Calculated properties

HSE06+D3(BJ) predicts that C18H15IF3NO (P1, #1) (remark: doubtful: it includes the strain energy of another functional's geometry) has a formation energy of -0.26 eV/atom.
PET-OMAD-S+D3(BJ) (machine-learned potential) predicts that Hf4Se5S3 (Pm) (Pm order with 33% unlike pairs) has an energy relative to the Pm order with 54% unlike pairs of -2.942 meV/atom.
PBEsol predicts that MnFe3B4 (C2/c, #15) has a density of states within about 0.4 eV of the Fermi level of 0.664 states/eV per atom, a spin polarisation near the Fermi level of -37.81 %, a largest spin moment on one atom of 1.585 μB and an energy relative to the Pmm2 order of -3.982 meV/atom.
PBEsol predicts that Co3RuAl2 (Cm, #8) has a magnetic moment of 0.22 μB/atom.
r²SCANh predicts that CdSc2SnO6 (R3) (+1% uniaxial strain along [0001], other dimensions held) has a calculated smallest direct gap of 4.077 eV and a median energy of the optical transitions of 9.178 eV.
r2SCAN predicts that Tl2NbO3F (I4mm, #107) (-1.5% uniaxial strain along [100]) (remark: doubtful) has an electron effective mass of 0.48 m_e.
LDA predicts that AsSb2Te4 (R-3m, #166) has an elastic constant C33 of 65.35 GPa, an elastic constant C44 of 29.56 GPa and a Poisson's ratio (Hill average) of 0.374.
BEEF-vdW gives Zr2PdCu (P4/mmm, #123) a volume of 18.4 Å³/atom.
SCAN predicts that RbPbBr3 (R-3c, #167) (remark: doubtful: it includes the strain energy of another functional's geometry) has a formation energy of -1.50 eV/atom.
HSE06 gives CuAlF6 (R-3, #148) a calculated band gap of 3.63 eV.
vdW-DF-cx predicts that Hg2Ga3AlIn2 (Immm, #71) has a density of states within about 0.2 eV of the Fermi level of 0.336 states/eV per atom.
SG4 gives NiCu7 (I4/mmm, #139) a bulk modulus of 173 GPa.
PBEsol predicts that Cs2RbTaOF5 (I4mm, #107) (remark: doubtful: a missing or small moment may come from starting with too little spin, or none) has a density of states within about 0.2 eV of the Fermi level of 0.562 states/eV per atom.
PBEsol predicts that Au5PS4Cl2 (Cm, #8) (on the lattice of Ag5PS4Cl2) has a mean distance to the nearest neighbour of 2.300 Å and a mean distance from the Au site to its first shell of neighbours of 2.495 Å.
GW (G0W0 from PBE) gives Ba2LaTaO6 (R-3, #148) (+1.5% uniaxial strain along [1-100], other dimensions held) a calculated smallest direct gap of 5.062 eV.
PBEsol predicts that cubic Laves phase UAl2 has a density of states within about 0.2 eV of the Fermi level of 1.769 states/eV per atom, a spin polarisation near the Fermi level of 32.94 % and a largest spin moment on one atom of 1.899 μB.